crystal & symmetry & functional & interband ε2 (3 eV) & interband ε2 (5 eV) \\
\hline
La3Pd3Au2 & P-62m & r²SCAN & 12 & 8.1 \\